* SrSn2P2 in R-3m: r2SCAN+rVV10 absorption of a small sphere in water (400 to 700 nm) 6.3 μm²/μm³, absorption of a small sphere in water (700 to 1350 nm) 2.2 μm²/μm³
* LaPd3Pt2 intermetallic in P6/mmm: r²SCAN quadrupole coupling size (Pd) 82.7 MHz, highest NQR line (Pd) 23.0 MHz